Simulation summary

Compound, Theory, Remark, Work of separation [J m⁻²], Metal–substrate work of adhesion W_a (not exceeding 2σ_metal) [J m⁻²], Wetting angle [deg]
Os(0001) on a baddeleyite-type ZrO2(001) substrate, r2SCAN+rVV10, this method failed a lab check: a work of adhesion's change between two substrates, 1.54, 1.54, 125